HSE06 (relaxed in HSE06) predicts that H interstitial in amorphous In-Ti-O (In:Ti = 5:1) (site-averaged value) (remark: a learned potential made the glass; not checked against measurements; leaves out levels buried in the valence band, so may be too shallow; some of its traps are shallow in r2SCAN, and may ionise in a larger cell) has an EKS − E_CBM of the filled defect level, charge -1, hydroxyl plus two trapped electrons of -1.12 eV. HSE06 (relaxed in HSE06) gives one H sitting in an O vacancy of amorphous In-W oxide having In:W = 5:1 (site-averaged value) (remark: a learned potential made the glass; not checked against measurements; leaves out levels buried in the valence band, so may be too shallow; some of its traps are shallow in r2SCAN, and may ionise in a larger cell) an occupied KS defect level relative to the CBM, charge state -1 of -1.32 eV. DD-PBE0 predicts that substitutional hydrogen on an oxygen site, H_O, in amorphous indium tin zinc oxide (In:Sn:Zn = 1:1:1) (site-averaged value) (remark: a learned potential made the glass; not checked against measurements; leaves out levels buried in the valence band, so may be too shallow; some of its traps are shallow in r2SCAN, and may ionise in a larger cell) has an occupied KS defect level relative to the CBM, charge state -1 of -1.32 eV. DD-PBE0 gives H interstitial in amorphous In-Sn-Zn-O (In:Sn:Zn = 4:1:1) (site-averaged value) (remark: a learned potential made the glass; not checked against measurements; leaves out levels buried in the valence band, so may be too shallow; some of its traps are shallow in r2SCAN, and may ionise in a larger cell) an EKS − E_CBM of the filled defect level, charge -1, hydroxyl plus two trapped electrons of -1.21 eV. HSE06 (relaxed in HSE06) gives H interstitial in amorphous Sn-Zn-O (Sn:Zn = 1:2) (site-averaged value) (remark: a learned potential made the glass; not checked against measurements; leaves out levels buried in the valence band, so may be too shallow; some of its traps are shallow in r2SCAN, and may ionise in a larger cell) an EKS − E_CBM of the filled defect level, charge -1, hydroxyl plus two trapped electrons of -1.05 eV.